According to rev-vdW-DF2, MoOCl3/Mo(321) (remark: some starts fell apart, so it may be short-lived) has a minimum Mo(ads)-Mo(surf) bond distance of 2.60 Å, a d_min(Cl–Mo), adsorbate Cl to surface Mo of 2.52 Å, a d_min(O–Mo), adsorbate O to surface Mo of 1.97 Å, a longest molybdenum-chlorine bond length in the adsorbate of 2.65 Å and a molybdenum–oxygen bond length in the adsorbate of 2.05 Å.
At the r²SCAN+rVV10 level, the reaction Si-H* + HfCl4 → Si-HfCl3* + HCl (ligand exchange on a hydrogen-ended surface) on Si(110) surface with every top-layer Si atom singly H-terminated (1.25 nm² cell) shows an interatomic distance of the newly created Hf-Si bond in the reaction product of 2.67 Å.
According to rev-vdW-DF2//r²SCAN+rVV10, methoxo(methyl)bis(methylcyclopentadienyl)hafnium adsorbed on amorphous SiO2 with 4.1 OH/nm² (1.45 nm² cell) (remark: not checked against measurements; one patch of a glass that a learned potential made; the reference surface relaxed to a lower form; the slab has a lower form) has an energy change on adsorption of the intact molecule (negative if bound) of -1.45 eV.
According to transition-state theory on optB88-vdW//r²SCAN+rVV10, the reaction N-H* + MoCl5 → N-MoCl4* + HCl at a full inhibitor layer of (dimethylamino)trimethylsilane (bound by SiMe3(NMe2) + H* → SiC3H9* + C2H7N; 2.5 per nm²) on amorphous Si2N2O slab bearing NH2 (1.7 nm⁻²), OH (3.4 nm⁻²) and NH (3.4 nm⁻²) (1.18 nm² cell, gas at 10 Pa) (remark: not checked against measurements; its edge-sharing tetrahedra may be unusually reactive; one patch of a glass that a learned potential made; the slab has a lower form; with estimated vibrations) has an activation energy for reaction out of the adsorbed state from the Arrhenius equation at 400 °C of 0.64 eV, a log10 of the rate constant from the adsorbed state in s⁻¹ at 400 °C of 4.8 and a log10 of the probability of reaction per gas-surface collision at 400 °C of -7.2.
According to DFT-PBEsol, HfO2 (polar orthorhombic Pca2₁) doped with Mg on 3.12% of the cation sublattice and charge-balanced by vacancies on 1.56% of O sites ((111) film at 0% biaxial strain, one quasi-random Hf31MgO63 cell, uniform polarization reversal with the polar and spacer layers swapping roles) (remark: not checked against measurements) has an energy difference between the reversed and initial states at fixed dopant positions of 18.6 meV per formula unit and a ferroelectric polarization P_s along c, half of the total reversal 2P_s of 51.3 μC cm⁻².
At the BEEF-vdW on rescaled rev-vdW-DF2 geometries level, Hf_Co in CoAl(110) (Al/Co-terminated, site depth 2.1 Å) (remark: the same calculation in rev-vdW-DF2 missed its lab check on pure metals) shows a substitution energy of Hf for Co relative to solid Hf and ferromagnetic bulk Co of 1.21 eV and a segregation energy E_seg with respect to the same type of site at a depth of 4.1 Å (negative if this site is favoured) of -1.39 eV.
At the PBEsol ΔSCF on r²SCAN+rVV10 geometries level, a Se atom (in HSe; bonded to H, and to 3 Ru of the surface) of reacted H2Se (split into HSe (on Ru) and H (on Ru)) on (2×2)-O/Ru(0001) (0.25 ML, hcp hollow) (coverage 0.99 per nm²) (remark: not checked against measurements; other products may be lower) shows a Se 3d5/2 binding energy shift relative to Se bonded to 2 H in gas-phase H2Se, with the work function of the adsorbate-free surface added of -2.42 eV.
According to r²SCAN+rVV10, the reaction O-H* + Hf(NMe2)4 → O-Hf(NMe2)3* + HNMe2 (Hf(NMe2)4 = tetrakis(dimethylamido)hafnium) at a full inhibitor layer of ethanethiol (bound by EtSH + OH* → C2H5S* + H2O; 3.3 per nm²), less one molecule per cell, on amorphous HfO2 with 6.7 OH per nm² (1.19 nm² cell) (remark: not checked against measurements; one patch of a glass that a learned potential made) has a reaction energy to the adsorbed products, relative to the separated reactants of -1.85 eV.
At the r²SCAN+rVV10 level, a free-standing (001) film of 6 cation layers cut from anatase (I41/amd) TiO2 (2×2 cell, with 8 H2O taken up on each face per 57 Å² cell) (remark: not checked against measurements) shows a ⟨d_bond⟩ in cation layer 1 from the surface (both faces averaged) of 1.940 Å, a ⟨d_bond⟩ in cation layer 2 from the surface (both faces averaged) of 1.948 Å and a ⟨d_bond⟩ in cation layer 3 from the surface (both faces averaged) of 1.945 Å.
At the DD-r²SCAN level, an iridium dopant on a gallium site in α-gallium(III) nitride (net spin 1 μB at charge +1 and 2 μB at charge 0) shows a total mass-weighted distortion ΔQ (+1/0) of 2.54 amu^½ Å and a maximum ionic displacement between the +1 and 0 charge states of 0.15 Å.
At the r²SCAN+rVV10 with HSE06 band edges level, a palladium dopant on a tungsten site in 2H-tungsten disulphide (P6_3/mmc) (remark: less sure for a partly filled d or f shell) shows a trap level E_t − E_v (0/-1) of 0.73 eV and a trap depth E_c − E_t (0/-1) of 0.85 eV.
At the rev-vdW-DF2 level, the band of the free N-H stretch of hydrogen-bonded NH2 bonded to Al (one mode per cell) at the reacting site after the step N-H* + HfCl4 → N-HfCl3* + HCl on AlN(10-10), with one NH2 on each top Al and one H on each top N (0.9 nm² cell) (remark: the product may have lower forms) shows a bond length averaged over the stretching bonds of 1.020 Å.
At the DFT-PBEsol level, a germanium dopant on a zinc site in IGZO (ZnInGaO4) (R3m) (ordered model, charge +2) (remark: its small supercell probably lowers the symmetry) shows a smallest eigenvalue of the on-site force-constant matrix of Ge of 24.3 eV/Å², a Ge self-force constant in the principal direction of intermediate stiffness of 31.9 eV/Å² and an on-site spring constant k_max of germanium in the direction of greatest stiffness of 31.9 eV/Å².
According to r²SCAN on RPBE geometries, substitutional Cr on the Fe site at the 1/2⟨111⟩ edge dislocation in elemental iron (Fe) (Im-3m) (Burgers vector 1/2⟨111⟩, line along ⟨112⟩, glide plane (110), one defect per 7.0 Å of line) (remark: this method missed its lab check; relaxed with another moment than this method's; only the best place tried, as it's hardly bound or is repelled; functionals differ widely in iron) has a defect–dislocation binding energy, positive for attraction of 0.04 eV.
At the RPBE//r²SCAN+rVV10 level, the reaction HF(g) → F(surface) + 1/2 H2(g) on clean RuAl(110) surface after uptake of 8.0 F atoms/nm² (1.00 nm² cell) (remark: r2SCAN+rVV10 missed its lab check; a rebuilt layer, which a real surface needn't reach; r2SCAN+rVV10's magnetism here may be an artefact) shows a cumulative average reaction energy up to this coverage, starting from zero of -1.00 eV.
According to LC-ωPBE-D3(BJ)/SMD//B3LYP-D4, the aqueous oxidation of the Si-H bond of Si(SiH3)2(OH)-H (a cluster model of silicon) by H2O2 (3 further explicit waters, etchant at 1 mol/L, multistep oxidation) (remark: this method missed its lab check; the change with temperature is unreliable) has a log10 k (Eyring, per bond, k in s⁻¹, 80 °C, 1 M etchant) of -11.1.